Calculated properties

When cubic Laves phase LaRh2 is calculated with r2SCAN, the resistivity at 300 K of a square wire 8 nm wide in r2SCAN, with any correction for spin-orbit coupling is 53.8 μΩ cm, the Drude lifetime of the electrons at 300 K in r2SCAN, with any correction for spin-orbit coupling is 13.3 fs, the phonon-limited resistivity at 77 K by Ziman's formula in r2SCAN, with any correction for spin-orbit coupling is 5.24 μΩ cm, the plasma energy in r2SCAN is 3.66 eV, the rise of the phonon-limited resistivity with temperature at 300 K in r2SCAN, with any correction for spin-orbit coupling is 0.349 % per K and the ratio of the highest to the lowest resistivity by direction in r2SCAN, with any correction for spin-orbit coupling is 1.00.
We ran Boltzmann equation in r2SCAN on gamma-calcium orthosilicate and found that its share of the lattice thermal conductivity that is tunnelling between modes at 300 K by the Boltzmann equation in r2SCAN is 5.75 %, its ratio of the best direction's lattice thermal conductivity to the worst's at 300 K by the Boltzmann equation in r2SCAN is 1.70, its mean width of the phonons, as a share of their frequency, at 300 K by the Boltzmann equation in r2SCAN is 1.45 % and its mean lattice thermal conductivity at 300 K by the Boltzmann equation in r2SCAN is 7.42 W/(m K).
When Fe5Sn (space group P-3m1) is calculated with r2SCAN+rVV10, the net moment is 2.16 μB/atom.
We ran HSE06 on YMoO3 (space group Pnma) (temperature: 300) and found that its share of the heat-carrying phonons' scattering that is by four-phonon collisions at 300 K by the Boltzmann equation in HSE06 is 25.0 % and its free path beyond which half of the heat is carried at 300 K by the Boltzmann equation in HSE06 is 4.3 nm.